Relaxed structures from a DFT study of HCO adsorbed on Mo(321) precovered with 7.2 Cl per nm²

They can include metastable forms and reference structures, such as a clean host or a free molecule. Learned potentials proposed many of the starting structures, and made any amorphous part.

A slab (CCl8HMo66O), relaxed in rev-vdW-DF2 with the first 30 atoms held:
77
Lattice="9.9571 0 0 -1.9914 11.1768 0 0 0 22.5" pbc="T T F"
Mo 0 0 6
Mo 7.966 1.863 6
Mo 5.974 3.726 6
Mo 3.983 5.588 6
Mo 1.991 7.451 6
Mo 0 9.314 6
Mo 2.987 0.532 6.841
Mo 0.996 2.395 6.841
Mo 8.961 4.258 6.841
Mo 6.97 6.121 6.841
Mo 4.978 7.983 6.841
Mo 2.987 9.846 6.841
Mo 5.974 1.065 7.683
Mo 3.983 2.927 7.683
Mo 1.991 4.79 7.683
Mo 0 6.653 7.683
Mo 7.966 8.516 7.683
Mo 5.974 10.379 7.683
Mo 8.961 1.597 8.525
Mo 6.97 3.46 8.525
Mo 4.978 5.322 8.525
Mo 2.987 7.185 8.525
Mo 0.996 9.048 8.525
Mo -0.996 10.911 8.525
Mo 3.983 0.266 9.366
Mo 1.991 2.129 9.366
Mo 0 3.992 9.366
Mo 7.966 5.854 9.366
Mo 5.974 7.717 9.366
Mo 3.983 9.58 9.366
Mo 6.98 0.792 10.185
Mo 4.986 2.673 10.222
Mo 3.008 4.524 10.21
Mo 1.008 6.393 10.237
Mo -0.968 8.255 10.205
Mo 6.981 10.125 10.228
Mo 0.004 1.326 11.017
Mo 8.006 3.172 11.053
Mo 6.01 5.05 11.07
Mo 4.024 6.894 11.062
Mo 2.027 8.768 11.088
Mo 0.033 10.624 11.086
Mo 3.001 1.863 11.852
Mo 1.006 3.699 11.905
Mo -0.983 5.606 11.861
Mo 6.993 7.449 11.887
Mo 4.997 9.33 11.863
Mo 3.01 11.158 11.89
Mo 6.008 2.335 12.671
Mo 2.003 6.027 12.72
Mo 7.99 9.772 12.707
Mo 7.958 0.479 12.799
Mo 3.967 4.181 12.822
Mo -0.007 7.905 12.829
Mo 0.945 1.006 13.546
Mo 8.958 3.078 13.495
Mo 6.975 4.762 13.469
Mo 4.982 6.792 13.5
Mo 2.999 8.487 13.485
Mo 1.033 10.52 13.565
Mo 3.99 1.546 14.32
Mo 1.971 3.395 14.335
Mo 7.96 7.184 14.332
Mo 5.908 8.993 14.343
Mo -0.027 5.258 14.404
Mo 3.988 10.928 14.35
Cl 8.924 1.236 15.101
Cl 5.052 4.95 15.116
Cl 1.101 8.593 15.125
C 2.106 0.693 15.309
O 2.556 1.949 15.784
Cl 7.714 8.955 16.028
Cl 5.626 1.447 16.135
H -0.033 11.17 16.148
Cl 1.588 4.838 16.235
Cl 8.511 5.849 16.332
Cl 4.541 9.518 16.324

A slab (CCl8HMo66O), relaxed in rev-vdW-DF2 with the first 30 atoms held:
77
Lattice="9.9571 0 0 -1.9914 11.1768 0 0 0 22.5" pbc="T T F"
Mo 0 0 6
Mo 7.966 1.863 6
Mo 5.974 3.726 6
Mo 3.983 5.588 6
Mo 1.991 7.451 6
Mo 0 9.314 6
Mo 2.987 0.532 6.841
Mo 0.996 2.395 6.841
Mo 8.961 4.258 6.841
Mo 6.97 6.121 6.841
Mo 4.978 7.983 6.841
Mo 2.987 9.846 6.841
Mo 5.974 1.065 7.683
Mo 3.983 2.927 7.683
Mo 1.991 4.79 7.683
Mo 0 6.653 7.683
Mo 7.966 8.516 7.683
Mo 5.974 10.379 7.683
Mo 8.961 1.597 8.525
Mo 6.97 3.46 8.525
Mo 4.978 5.322 8.525
Mo 2.987 7.185 8.525
Mo 0.996 9.048 8.525
Mo -0.996 10.911 8.525
Mo 3.983 0.266 9.366
Mo 1.991 2.129 9.366
Mo 0 3.992 9.366
Mo 7.966 5.854 9.366
Mo 5.974 7.717 9.366
Mo 3.983 9.58 9.366
Mo 6.977 0.806 10.197
Mo 4.997 2.678 10.227
Mo 3.01 4.522 10.204
Mo 1.013 6.386 10.228
Mo -0.973 8.253 10.2
Mo 6.98 10.122 10.221
Mo 0.014 1.322 11.015
Mo 7.992 3.174 11.078
Mo 6.006 5.039 11.082
Mo 4.027 6.899 11.065
Mo 2.033 8.766 11.074
Mo 0.034 10.618 11.081
Mo -0.978 5.595 11.841
Mo 3.023 1.857 11.869
Mo 1.013 3.697 11.898
Mo 6.988 7.436 11.914
Mo 5.006 9.336 11.856
Mo 3.008 11.16 11.87
Mo 2.008 6.037 12.709
Mo 7.99 9.758 12.703
Mo 8.011 0.454 12.786
Mo 6.048 2.328 12.757
Mo 3.961 4.198 12.806
Mo 0.003 7.899 12.807
Mo 9.011 3.05 13.469
Mo 4.964 6.827 13.508
Mo 3.001 8.485 13.489
Mo 0.967 0.996 13.555
Mo 6.994 4.792 13.552
Mo 1.037 10.467 13.556
Mo 3.871 1.526 14.261
Mo -0.007 5.256 14.35
Mo 7.977 7.174 14.287
Mo 4.006 10.884 14.294
Mo 1.959 3.413 14.359
Mo 5.915 9.031 14.405
Cl 8.984 1.21 15.094
Cl 4.899 4.989 15.087
Cl 1.118 8.562 15.145
C 2.098 0.72 15.342
Cl 5.935 1.942 15.482
O 2.573 1.96 15.832
Cl 8.084 5.382 16.052
Cl 7.672 8.731 16.139
H -0.045 11.176 16.162
Cl 1.461 4.848 16.278
Cl 4.644 9.817 16.4

A slab (CCl8HMo66O), relaxed in rev-vdW-DF2 with the first 30 atoms held:
77
Lattice="9.9571 0 0 -1.9914 11.1768 0 0 0 22.5" pbc="T T F"
Mo 0 0 6
Mo 7.966 1.863 6
Mo 5.974 3.726 6
Mo 3.983 5.588 6
Mo 1.991 7.451 6
Mo 0 9.314 6
Mo 2.987 0.532 6.841
Mo 0.996 2.395 6.841
Mo 8.961 4.258 6.841
Mo 6.97 6.121 6.841
Mo 4.978 7.983 6.841
Mo 2.987 9.846 6.841
Mo 5.974 1.065 7.683
Mo 3.983 2.927 7.683
Mo 1.991 4.79 7.683
Mo 0 6.653 7.683
Mo 7.966 8.516 7.683
Mo 5.974 10.379 7.683
Mo 8.961 1.597 8.525
Mo 6.97 3.46 8.525
Mo 4.978 5.322 8.525
Mo 2.987 7.185 8.525
Mo 0.996 9.048 8.525
Mo -0.996 10.911 8.525
Mo 3.983 0.266 9.366
Mo 1.991 2.129 9.366
Mo 0 3.992 9.366
Mo 7.966 5.854 9.366
Mo 5.974 7.717 9.366
Mo 3.983 9.58 9.366
Mo 6.979 0.794 10.182
Mo 4.986 2.667 10.22
Mo 3.007 4.522 10.211
Mo 1.008 6.395 10.239
Mo -0.969 8.251 10.197
Mo 6.984 10.123 10.218
Mo 0.009 1.326 11.013
Mo 8.007 3.175 11.048
Mo 6.011 5.05 11.07
Mo 4.013 6.897 11.074
Mo 2.021 8.764 11.083
Mo 0.038 10.629 11.084
Mo 4.997 9.319 11.841
Mo 3.006 1.866 11.86
Mo 1.01 3.694 11.9
Mo -0.978 5.608 11.87
Mo 7.005 7.442 11.877
Mo 3.019 11.133 11.91
Mo 6.016 2.333 12.674
Mo 2.015 6.03 12.733
Mo 8.001 9.779 12.687
Mo 7.974 0.475 12.776
Mo 3.969 4.178 12.823
Mo -0.005 7.913 12.826
Mo 0.915 1.008 13.541
Mo 8.958 3.076 13.495
Mo 6.98 4.761 13.47
Mo 5.003 6.745 13.477
Mo 3.006 8.477 13.602
Mo 1.027 10.553 13.573
Mo 4.065 1.549 14.343
Mo 1.968 3.391 14.326
Mo 7.947 7.205 14.344
Mo 5.94 8.978 14.268
Mo 3.999 10.928 14.312
Mo -0.011 5.253 14.4
Cl 8.903 1.233 15.107
Cl 5.071 4.935 15.137
Cl 0.969 8.614 15.096
C 2.12 0.696 15.282
O 2.585 1.959 15.75
Cl 4.101 9.034 15.996
H 1.951 0.022 16.139
Cl 7.55 8.931 16.107
Cl 5.601 1.224 16.247
Cl 1.602 4.828 16.236
Cl 8.552 5.883 16.332

A slab (CCl8HMo66O), relaxed in rev-vdW-DF2 with the first 30 atoms held:
77
Lattice="9.9571 0 0 -1.9914 11.1768 0 0 0 22.5" pbc="T T F"
Mo 0 0 6
Mo 7.966 1.863 6
Mo 5.974 3.726 6
Mo 3.983 5.588 6
Mo 1.991 7.451 6
Mo 0 9.314 6
Mo 2.987 0.532 6.841
Mo 0.996 2.395 6.841
Mo 8.961 4.258 6.841
Mo 6.97 6.121 6.841
Mo 4.978 7.983 6.841
Mo 2.987 9.846 6.841
Mo 5.974 1.065 7.683
Mo 3.983 2.927 7.683
Mo 1.991 4.79 7.683
Mo 0 6.653 7.683
Mo 7.966 8.516 7.683
Mo 5.974 10.379 7.683
Mo 8.961 1.597 8.525
Mo 6.97 3.46 8.525
Mo 4.978 5.322 8.525
Mo 2.987 7.185 8.525
Mo 0.996 9.048 8.525
Mo -0.996 10.911 8.525
Mo 3.983 0.266 9.366
Mo 1.991 2.129 9.366
Mo 0 3.992 9.366
Mo 7.966 5.854 9.366
Mo 5.974 7.717 9.366
Mo 3.983 9.58 9.366
Mo 6.979 0.793 10.183
Mo 4.986 2.666 10.221
Mo 3.007 4.523 10.211
Mo 1.008 6.394 10.239
Mo -0.97 8.251 10.198
Mo 6.984 10.123 10.218
Mo 0.009 1.326 11.012
Mo 8.007 3.175 11.049
Mo 6.011 5.05 11.07
Mo 4.013 6.897 11.074
Mo 2.02 8.763 11.082
Mo 0.038 10.629 11.085
Mo 4.996 9.319 11.84
Mo 3.006 1.866 11.859
Mo 1.011 3.694 11.9
Mo -0.978 5.608 11.87
Mo 7.005 7.442 11.877
Mo 3.018 11.131 11.91
Mo 6.016 2.333 12.673
Mo 2.015 6.03 12.733
Mo 8 9.779 12.686
Mo 7.974 0.474 12.776
Mo 3.971 4.177 12.824
Mo -0.006 7.914 12.826
Mo 0.918 1.01 13.543
Mo 8.96 3.075 13.495
Mo 6.981 4.76 13.468
Mo 5.002 6.745 13.477
Mo 3.004 8.477 13.601
Mo 1.025 10.55 13.572
Mo 4.062 1.546 14.343
Mo 1.969 3.392 14.327
Mo 7.946 7.205 14.345
Mo 5.94 8.977 14.27
Mo 3.999 10.926 14.313
Mo -0.011 5.252 14.4
Cl 8.902 1.231 15.106
Cl 5.071 4.935 15.136
Cl 0.966 8.613 15.097
C 2.118 0.699 15.284
O 2.586 1.96 15.753
Cl 4.099 9.03 15.996
H 1.951 0.023 16.139
Cl 7.553 8.934 16.106
Cl 5.6 1.223 16.246
Cl 1.603 4.83 16.238
Cl 8.545 5.876 16.33
